Simulation summary

crystal	case	method	remark	segregation energy from a substitutional site in bulk NiAl (negative if bound) (most stable site) [eV]
Si occupying an Al site at the coincidence-site-lattice Σ9 (221)[1-10] symmetric tilt boundary in CsCl-type NiAl	one solute atom per 0.74 nm²	RPBE	not checked against measurements	-0.40